* MgZn3Te4 in R3m: GGA-PBEsol volume per atom 29 Å³/atom